Computed values

LAK on r2SCAN geometries run on amorphous In-Zn oxide (In:Zn = 5:1), O atom (bonded to 4 In; 2.93 Å from the defect) at an O vacancy with one H 2.1 Å away (charge -1; as H on metal; the missing O was bonded to 3 In; the metals nearest to the vacant site are In at 1.7 Å, In at 1.8 Å, In at 2.2 Å, In at 3.6 Å and In at 3.9 Å) (remark: such values missed their lab check; a learned potential made the glass; the structure isn't a minimum in HSE06; metals trap two of the electrons, and in HSE06 such forms are almost never as stable as charge +1) finished: ¹⁷O QCC (C_Q) = 1.71 MHz
DFT-r2SCAN run on amorphous InGaO_x (In/Ga = 1/2), O atom (bonded to 2 In and 1 Ga; 2.39 Å from the defect) at interstitial H (charge -1; as H on metal; nearest metals Ga at 1.8 Å, In at 2.0 Å, In at 2.7 Å, Ga at 3.2 Å and In at 3.4 Å) (remark: not checked against measurements; a learned potential made the glass; usually not the lowest form at this charge; without the cell's charged background, about 0.2 eV higher per unit of positive charge; with the core hole its sign may differ) finished: initial-state O 1s binding energy relative to the average for oxygen in the defect-free film = -0.02 eV, initial-state chemical shift of the O 1s XPS binding energy from the same atom's defect-free value = -0.37 eV
B3LYP-D4/C-PCM run on first transition state in the aqueous cleavage of the Ti-O bond of Ti(OH)3-OTi(OH)3 (a cluster model of TiO2) by acetic acid, 3 further explicit waters, etchant at 1 mol/L, a path on which the metal first binds the new group; at this point: Ti-O forms finished: Ti–O distance to the leaving group = 1.950 Å, magnitude of the imaginary wavenumber = 191 1/cm, forming Ti–O bond distance = 2.444 Å, angle between the incoming and leaving groups at the reaction center = 79 deg
DFT-r2SCAN run on diffusion of S along the Σ9 (221)[1-10] symmetric tilt grain boundary of fcc Rh (remark: this method missed its lab check) finished: Q ∥ [1-10] (incl. any defect formation) = 0.75 eV, Q ∥ [11-4] (incl. any defect formation) = 2.49 eV
DFT-r2SCAN run on amorphous Ti35Al15N50 with one Ti atom replaced by P, arithmetic mean over sites (remark: a learned potential made the glass) finished: net atomic charge of P from Bader analysis = 1.88 e, Bader region volume of the P atom = 10.1 Å^3, μ(P) = 0 μB, separation of the phosphorus atom from its closest neighbor = 1.68 Å
DFT-r2SCAN run on non-crystalline In–Ga–Zn oxide with [In]:[Ga]:[Zn] = 4:2:3, O atom (bonded to 1 In, 1 Ga and 1 Zn; to 2 In and 1 Ga without the defect; 3.21 Å from the defect) at interstitial H (charge -1; as a hydroxyl; nearest metals Zn at 2.4 Å, In at 2.7 Å, In at 2.8 Å, In at 2.8 Å and Ga at 3.4 Å) (remark: not checked against measurements; a learned potential made the glass; it may ionize in a larger cell; metals trap two of the electrons, and in HSE06 such forms are almost never as stable as charge +1; includes a lasting rearrangement of the glass; without the cell's charged background, about 0.2 eV higher per unit of positive charge; with the core hole its sign may differ) finished: initial-state O 1s binding energy relative to the average for oxygen in the defect-free film = 0.04 eV, initial-state chemical shift of the O 1s XPS binding energy from the same atom's defect-free value = 0.24 eV
ωB97X-D3(BJ) run on the reactant complex of the gas-phase abstraction Rh(Me-amd)(CO)2 + NH2 → Rh(CH3NC(CH3)NCH2)(CO)2 + NH3, doublet; Me-amd: N,N'-dimethylacetamidinate finished: ΔS with respect to the free reactants at 298 K and 1 bar = -154.8 J/(mol K), rhodium–nitrogen interatomic distance for the additional bond joining the reactants = 1.94 Å, Mayer bond order of the additional Rh–N bond between the two reactants = 0.90, Hirshfeld group charge Q of the atoms originating from the first reactant = 0.09 e, integrated spin density on the atoms of reactant 1 = 0.64
rev-vdW-DF2 run on ligand-dissociation step Pt(cyclo[C(CH2)CHCHCHCH])(CH3)3* ⟶ Pt(CH3)3* + cyclo[C(CH2)CHCHCHCH]* at the Pt(111) surface finished: stretched Pt-C bond length in the TS geometry (bond breaking) = 2.39 Å, magnitude of the TS imaginary frequency with the slab atoms held fixed = 49 1/cm, transition-state net Bader charge of the adsorbate = 0.30 e, zero-point energy correction to the forward activation energy = -0.02 eV
DFT-r2SCAN run on baddeleyite (ZrO2), interstitial O, spin state with total moment 0 μB for defect charge +2 and 1 μB for defect charge +1 (remark: one charge is never the lowest (negative U); from an extrapolated curve; such barriers missed their lab check, and real ones can be far lower) finished: classical barrier for electron capture at charge state +2 (configuration-coordinate diagram) = 0.06 eV
optB88-vdW//rev-vdW-DF2 run on I-transfer step SiI2OC(CH3)(CHC(CH3)(O))* → SiIOC(CH3)(CHC(CH3)(O))* + I* on the Ni/Si-terminated NiSi(010) surface (axes b < a < c) (remark: the same calculation in rev-vdW-DF2 missed its lab check; the barrier may be too low, as DFT didn't follow the whole path) finished: barrier height from the adsorbed reactant to the transition state = 0.18 eV
DFT-r2SCAN run on chlorine diffusion along the CSL heterointerface of Cu(111) and N-terminated TaN(0001) in the WC structure, 4:3 coincidence cell, rotation angle 30°, TaN strained by -0.6% and -0.6% (remark: this method missed its lab check; an idealized interface) finished: Q ∥ [-101] (incl. any defect formation) = 0.87 eV, Q ∥ [1-21] (incl. any defect formation) = 0.87 eV, activation energy in the easiest direction minus the bulk value = -0.58 eV, activation energy in the easiest direction minus the bulk value, plus the segregation energy = -0.97 eV
LAK on r2SCAN geometries run on BAs (F-43m) with 3.12% of the As atoms replaced by Te (1.1×10²¹ cm⁻³), periodic dopants in charge state q = 0, undoped lattice parameters from r2SCAN, w/o SOC (remark: not checked against measurements) finished: Fermi level referenced to the CBM in the charged, jellium-compensated undoped cell with as many conduction electrons = 0.292 eV
harmonic transition-state theory on optB88-vdW//rev-vdW-DF2 run on Mo(C6H6)(ads) + O(ads) → Mo(ads) + cyclo[CH(O)CHCHCHCHCH](ads) on Mo(321) (remark: the same calculation in rev-vdW-DF2 missed its lab check on barriers; an adsorbate's ring lies on the surface, and has nearly left its metal; the barrier may be far too high, as the path may not begin at the reactant's lowest pose; the path's real top is probably higher; only an estimate, as no saddle converged) finished: 200 °C forward rate constant per site at unit coverages, log10(k/s⁻¹) = -12.6, 300 °C forward rate constant per site at unit coverages, log10(k/s⁻¹) = -8.0, 400 °C forward rate constant per site at unit coverages, log10(k/s⁻¹) = -4.8
LAK on r2SCAN geometries run on amorphous In-Zn oxide (In:Zn = 1:2), Zn atom (bonded to 4 O and 1 H; to 4 O without the defect; 1.74 Å from the defect) at an O vacancy with two H 4.1 and 4.2 Å away (charge 0; as two H on metals; the missing O was bonded to 4 In; the metals nearest to the vacant site are In at 2.3 Å, In at 2.6 Å, In at 2.6 Å, In at 2.8 Å and Zn at 3.0 Å) (remark: such values missed their lab check; a learned potential made the glass) finished: QCC C_Q for Zn-67 = -13.8 MHz
DFT-HSE06 run on interstitial H near the interface of HfO2/SiO2 on Si(110), 1.8 Å into the amorphous SiO2 from interface 1, the upper (110) face of Si against SiO2, bonded to 1 O at charge +1, bonded to 1 Hf + 1 Si at charge -1 (remark: one site in one model; the H stays a proton, with its electrons on the stack's own atoms; this method missed its lab check) finished: A_iso(29Si) of the atom with the highest spin population, q = 0 = -230.0 MHz
r2SCAN+rVV10 run on Pca2_1 Hf0.5Zr0.5O2 (100) slab in vacuum (6 cation layers), polar axis c, Hf and Zr in alternating planes, 1×2 cell, bare, doped with 1 Zn for Hf and 1 O vacancy per 51 Å² cell, dopants in the second cation layer at the face with the lower vacuum level before doping (remark: not checked against measurements; the k-mesh can miss a band edge) finished: ionization potential, face with the higher vacuum level before doping = 7.60 eV, I_P at the lower-vacuum-level face (pre-doping) = 7.81 eV, electron affinity at the face with the higher vacuum level before doping = 3.44 eV, EA of the face with the lower vacuum level before doping = 3.65 eV, calculated energy gap (counting any surface states) = 4.16 eV
DFT (LDA) run on HfSSe (Se-Hf-S from the bottom) on ZrS2 bilayer in AbC CbA stacking, anion positions in capital letters, lowest plane first, strained to remove the lattice mismatch (remark: not checked against measurements) finished: stacking energy with respect to AbC AcB = 57.35 meV per unit cell, interlayer distance between facing atomic planes = 3.409 Å, potential step ΔV (upper minus lower vacuum) = 174.7 mV
r2SCAN on r2SCAN+rVV10 geometries run on amorphous SiO2 with 4.1 F per nm², surface Si atom (bonded to F and 3 O, and to N of the adsorbate; 1.4 Å below the adsorbate-free surface's top heavy atom) beside intact adsorbed 1,2,4-triazole, coverage 0.69 per nm² (remark: one small patch, and a learned potential made the glass; the surface is metastable, as it has a lower form) finished: atoms-in-molecules (AIM) charge on Si in the ground state = 3.25 e, final-state partial charge on Si from Bader analysis, including the charge of the core hole = 3.46 e
harmonic transition-state theory on RPBE//rev-vdW-DF2 run on *CH3CH2OH → *CH3CHOH + *H on CH2CHCH2*-precovered Ir(111), 2.9 CH2CHCH2* nm⁻², in-plane cell area 1.03 nm² (remark: the reactant is unbound in this method, so this means little) finished: log10 k_f(200 °C) in s⁻¹ = -1.9, log10 k_f(300 °C) in s⁻¹ = 0.5, log10 k_f(400 °C) in s⁻¹ = 2.2
r2SCAN ΔSCF on r2SCAN+rVV10 geometries run on bare Ge(100), with buckled dimers (p(2×2)), N atom (bonded to H, N and C) of intact adsorbed benzotriazole, coverage 0.78 per nm² (remark: its lab check passed, but had no case like this; less sure, as electrons probably drifted into a level that the hole pulls down) finished: N 1s BE (vs. E_vac of the adsorbate-free surface, one-point calibration to experiment) = 406.44 eV
a mean-field microkinetic model on rev-vdW-DF2 (worse than guessing on published processes) run on thermal ALD growth of IrAl (Ir(acac)3 → AlCl3 → H2) on IrAl(110) with Al/Ir termination, doses: 10 Pa for 2 s then 100 Pa for 10 s then 100 Pa for 10 s, with 5 s purges, acac: acetylacetonate (remark: this model missed its lab check; the model has no sink for the precursor's carbon, so any that stays limits growth; no growth of IrAl; that may be false, as this functional puts deposition too far uphill; not yet steady) finished: net Al deposition per ALD cycle at 200 °C = 0.012 atoms/nm², net Ir deposition per ALD cycle at 200 °C = 0.0052 atoms/nm²
r2SCAN+rVV10//rev-vdW-DF2 run on reaction Ru(chd)(CO)* → Ru(CO)* + chd* on Al/Ru-terminated RuAl(110), chd: 1,3-cyclohexadiene (remark: the same calculation in rev-vdW-DF2 missed its lab check; the saddle has no imaginary mode on a rigid slab; close to its periodic image, so may depend on the cell's size; DFT didn't follow the whole path; the slab's lower magnetic state isn't used) finished: barrier height from the adsorbed reactant to the transition state = 1.08 eV
DFT-PBEsol run on hydroxylated monoclinic HfO2(-111), with 2.3 terminal OH and 2.3 bridging OH per nm², band of the symmetric C-H stretch of CH3 bonded to C (2 modes per cell) at the reacting site after the step O-H* + GaEt3 → O-GaEt2* + C2H6, 1.3 nm² cell (remark: not checked against measurements; the product may have lower forms) finished: infrared intensity per cell for polarization perpendicular to the surface = 26 km/mol
PBE0-D3(BJ)/SMD//B3LYP-D4 run on wet chemical oxidation of the Si-Si bond of SiH(SiH3)(OH)-SiH3 (Si cluster model) with aqueous H2SO5, stepwise oxidation by 1 molar preassociated etchant with 3 added explicit waters (remark: this method missed its lab check) finished: maximum Gibbs energy rise from the reactants or any minimum to a later transition state at 25 °C = 77.8 kJ/mol, log10(k_Eyring/s⁻¹) per bond at 25 °C with 1 mol/L pre-associated etchant = -0.8